DFT results

CsMgCl₃ (space group #194)
functional: r²SCAN+U, scaled to measurement
photoluminescence (PL) emission energy of divalent manganese from r2SCAN with a Hubbard U correction: 1.83 eV